Calculated properties

compound  symmetry  case  method  density of electronic states g(E) within roughly 0.2 eV on either side of the Fermi level [states/eV per atom]
orthorhombic zirconium tantalum titanium silicide ZrTaTi₂Si₄  Pmm2, no. 25  at 12 GPa  revTPSS  0.486